Simulation summary

TaTiSi₂ [Cmmm, #65] by WC -> atomic volume 15.0 Å3/atom